Simulation summary

Crystal  Space group  Functional  Remark  Lead of parallel spins with both orders on one structure [meV per magnetic atom]  Change of the lead of parallel spins for each 1% more volume [meV per magnetic atom]  Excess volume of parallel spins over the opposed order [%]  Size of the moments with parallel spins over that in the opposed order
Ho3Mn3Fe8B4  P6/mmm  r2SCAN  4f moments left out  54.3  0.35  0.18  1.03
cubic Co3Ni  Pm-3m, cubic  r2SCAN  -  191.3  -1.35  -0.93  1.11
orthorhombic Mn2NiPtSi2  Pmc2_1, orthorhombic  r2SCAN  -  42.9  -2.85  -0.75  0.98